Within DFT (r2SCAN), Ga2RuCa (R-3m) is found to have a lattice constant a of 4.196 Å and a unit-cell parameter c of 15.79 Å.